SnSi3 (R3m), (11-20) surface, 8.1 Å film, hydrogen-capped by r²SCAN -> electron affinity χ 3.43 eV
C14 SrMg2 (P63/mmc), (10-10) surface, 5.6 Å film by PBE -> mean density of states in a window of roughly ±0.2 eV centred on E_F 0.887 states/eV per atom
ilmenite-type magnesium metastannate (R-3), (11-20) slab, 5.3 Å thick film by PBE -> VBM depth below vacuum 6.90 eV
L10 PdHg, neutral vacancy on the Hg sublattice, 32-atom host supercell by r²SCAN -> mean density of states in a window of roughly ±0.4 eV centred on E_F 0.261 states/eV per atom
Pt3Ag2 (C2/m), (001) slab, 13.5 Å thick film by r²SCAN -> mean density of states in a window of roughly ±0.2 eV centred on E_F 0.757 states/eV per atom
Sn3Si (P-4m2) by PET-OMat-S (machine-learned potential) -> max. Γ phonon freq. (computed cell) 299.5 cm^-1
3R-MoS2 (R3m), sheet, 2 layers by HSE06@PBE (remark: doubtful: the step to a band edge, which was taken from another method's bands, may not hold here) -> computed minimum direct band gap 2.266 eV
ScInAlGaO6 (R3) by MACE-MPA-0 (machine-learned potential) -> formation energy per atom -2.59 eV/atom
Pb4SnS4Te (Cm), neutral Te self-interstitial, 30-atom host supercell by PW91 (remark: doubtful) -> computed HOMO-LUMO gap 0.194 eV
TaNbCN (R3m), (11-20) slab, 7.9 Å thick film by optB88-vdW -> mean density of states in a window of roughly ±0.2 eV centred on E_F 0.403 states/eV per atom
BaSeS3 (P21/m) by PET-OMat-S (machine-learned potential) -> lowest optical phonon frequency at Γ (imaginary shown as negative) 16.01 cm^-1
TiSnSe4 (P3m1), neutral Ti self-interstitial, 24-atom host supercell by rVV10 -> maximum atomic displacement in the host lattice 0.210 Å